compound, symmetry, method, minimum Ge–Ge interatomic distance [Å], nearest-neighbour Pt–Ge distance [Å], nearest-neighbour La–Ge distance [Å]
La2PtGe6, C2/m, r²SCAN, 2.49, 2.55, 3.13